The ligand transfer F* + BCl3 → Cl* + BFCl2, which hands Cl to a top Ca atom (originally bonded to 7 F) on CaF2(111) slab (A = 1.52 nm² per surface cell) was studied in r²SCAN+rVV10 (remark: the saddle may be that of another motion), where its Cl-Ca separation at the saddle point (bond formed in the reaction) equals 2.84 Å, its B-F separation at the saddle point (bond formed in the reaction) equals 1.40 Å, its B-Cl separation at the saddle point (bond broken in the reaction) equals 1.94 Å, its length of the shortest of 3 scissile F-Ca bonds in the transition-state geometry equals 2.33 Å, its F–Ca separation at the saddle point (longest of 3 bonds broken in the reaction) equals 4.12 Å and its lower bound on the magnitude of the transition-state imaginary frequency equals 28 cm-1.
a supported Cu_4 cluster on a single layer of WS2 (adsorbed without reacting with the surface) was studied in r²SCAN+rVV10 (remark: this method missed its lab check), where its energy of the heaped or upright form less the flat-lying form equals 0.08 eV.
SrAu2Al2 [P4/nmm] (r2SCAN structure) was studied in LAK + Boltzmann transport with a constant mean free path (remark: the same calculation in r2SCAN missed its lab check; the mean Hall coefficient's sign depends on the scattering that is assumed; so anisotropic that a polycrystal's value can lie far from the mean), where its ordinary RH at 295 K (H ∥ a, low-field limit, negative if electron-like) equals -0.146 ×10⁻¹⁰ m³/C, its low-field ordinary Hall coeff. (295 K, B ∥ c, n-type negative) equals 0.965 ×10⁻¹⁰ m³/C and its orientationally averaged weak-field ordinary Hall coefficient at 295 K equals 0.224 ×10⁻¹⁰ m³/C.
A Cl atom (in Cl2Hf; bonded to Hf; accepting an H bond from O) of the adsorbed product of the step O-H* + O-HfCl3* → (O)2HfCl2* + HCl (earlier: HfCl4 binds at O-H and loses Cl as HCl) on (0001)-oriented α-Al2O3 with its surface hydroxylated to 15.3 bridging OH per nm² (adsorbate coverage of 0.73 per nm²) was studied in HSE06 ΔSCF on r²SCAN+rVV10 geometries (remark: its lab check passed, but had no case like this; the product may have lower forms), where its BE(Cl 2p3/2) relative to E_vac of the surface prior to adsorption (single-line experimental calibration) equals 202.77 eV.
Within DD-RSH-CAM, a Ba dopant on a Sc site (Ba_Sc) in ordered Sc0.125Al0.875N [Cm, monoclinic] (chemically ordered alloy) (remark: this method missed its lab check on levels) is found to have an emission linewidth at 300 K for electron capture by the 0 charge state of 0.63 eV.
SF6 on the silanol-free α-quartz SiO2(0001) surface terminated by Si–O–Si bridges (undissociated, 0.70 molecules/nm²) was studied in ωB97M-V//r²SCAN+rVV10 (remark: not checked against measurements), where its adsorption energy (negative if bound) equals -0.24 eV.
Within PBEsol + dilute-defect thermodynamics with r²SCAN vibrations, a Ru vacancy (Va_Ru) in Ru [P63/mmc, hexagonal] (remark: the same calculation in r2SCAN missed its lab check on diffusion in compounds, but not in pure metals) is found to have a log10 of the equilibrium defect site fraction at 400 °C (per lattice site) of -22.0.
A Cl atom (bonded to As; one of 2 alike) of intact adsorbed AsCl3 on clean Cu(111) (adsorbate coverage of 1.14 per nm²) was studied in RPBE ΔSCF on r²SCAN+rVV10 geometries (remark: its lab check passed, but had no case like this; at best metastable, as a reacted form is lower), where its binding energy Eb of the chlorine 2p3/2 level with respect to the Fermi energy after calibration to one experimental line equals 198.31 eV.
Within r²SCAN-D4//ωB97X-D3(BJ), gaseous IrF(NH2) (name: amidofluoroiridium) (remark: not checked against measurements) is found to have a vertical detachment energy of the anion of 2.09 eV.
Within rev-vdW-DF2//r²SCAN+rVV10, the reaction Al* + 3 F* + 2 SiI4(g) → Al vacancy + AlFI2(g) + 2 SiFI3(g) at a top Al atom (originally bonded to 5 F) on α-AlF3(01-12), 5c site (A = 1.92 nm² per surface cell) (remark: r2SCAN+rVV10 missed its lab check on which materials etch) is found to have an overall reaction energy, normalized per atom removed of 4.44 eV.
the H–Sb pair (neutral atoms, isolated) (lowest electronic state found, relative to the separated-atom limit) was studied in scalar-relativistic MP2 (remark: not checked against measurements), where its interaction potential at an internuclear distance of 0.6 Å equals 70.78 eV, its interaction potential at an internuclear distance of 0.7 Å equals 43.47 eV, its interaction potential at an internuclear distance of 0.8 Å equals 26.87 eV, its interaction potential at an internuclear distance of 0.9 Å equals 16.19 eV, its interaction potential at an internuclear distance of 1 Å equals 9.201 eV and its interaction potential at an internuclear distance of 1.1 Å equals 4.633 eV.
Within r²SCAN with spin–orbit coupling + Boltzmann transport with a constant mean free path, BaPtSi [P213, cubic] (DFT-r2SCAN optimised crystal structure) (remark: not checked against measurements) is found to have an orbital magnetoresistance with the field perpendicular to the current (three-axis average, field × mean free path = 100 T nm) of 1.3 %, an orbital magnetoresistance with the field perpendicular to the current (three-axis average, field × mean free path = 1000 T nm) of 50 %, an orbital magnetoresistance with field parallel to current (average of three axes, B times mean free path = 100 T nm) of 0.40 % and an orbital magnetoresistance with field parallel to current (average of three axes, B times mean free path = 1000 T nm) of 8.5 %.